First-principles data

LDA predicts that a neutral Be vacancy (4-fold site) in CaBe2Ge2 in P4/nmm (30-atom cell, from the pure elements) (remark: doubtful: it includes the strain energy of another functional's geometry) has an E_form of 1.1 eV.
GGA-PBEsol predicts that the Va_Se⁰ defect (site 1 of 3) in trigonal TiSn2S3Se3 in P3m1 (36-atom supercell, referenced to the pure elements) (remark: doubtful: it includes the strain energy of another functional's geometry) has an E_form of 1.2 eV.
r²SCAN predicts that the Va_Ga⁰ defect in rhombohedral GaF3 in R-3c (supercell size: 32 atoms, chemical potential limit: Ga-rich) (remark: doubtful: it includes the strain energy of another functional's geometry) has an E_form of 15.3 eV.
r²SCAN+D3(BJ) gives the Va_Te⁰ defect in trigonal ordered SnSSe0.5Te0.5 in P3m1 (24-atom supercell, referenced to the pure elements) an E_form of 0.7 eV.
MACE-MPA-0 (machine-learned potential) gives the Al_Ta⁰ defect in orthorhombic TiTa2NbAl12 in Pmmm (32-atom supercell, referenced to the pure elements) an E_form of 2.1 eV.
LDA predicts that the Va_Cr⁰ defect in monoclinic AuCrO2 in C2/m (32-atom supercell, referenced to the pure elements) has an E_form of 3.1 eV.
GGA-PBE predicts that the Si_Sn⁰ defect (8-fold site) in tetragonal ordered Sn0.5Ge0.25Si0.25O2 in I-4 (24-atom supercell, referenced to the pure elements) (remark: doubtful) has an E_form of -0.4 eV.
SevenNet-l3i5 (machine-learned potential) predicts that the F_i⁰ defect in tetragonal Li4NF in I41/a (24-atom supercell, referenced to the pure elements) has an E_form of -3.7 eV.
r²SCAN gives the Va_Au⁰ defect (next to 12 Au) in cubic AgAu7 in Fm-3m (supercell size: 32 atoms, chemical potential limit: Ag-rich) an E_form of 0.5 eV.
MS2 gives the Va_Al⁰ defect in cubic RuCoNiAl in F-43m (32-atom supercell, referenced to the pure elements) (remark: doubtful: it includes the strain energy of another functional's geometry) an E_form of 3.6 eV.
vdW-DF-cx gives the Va_O⁰ defect (next to 2 Nb) in orthorhombic CsNbWO6 in Imma (36-atom supercell, referenced to the pure elements) (remark: doubtful: it includes the strain energy of another functional's geometry) an E_form of 5.9 eV.
GGA-PBEsol predicts that a neutral Ti vacancy in a sheet of TiS2 (48-atom cell, Ti-rich) has an E_form of 7.6 eV.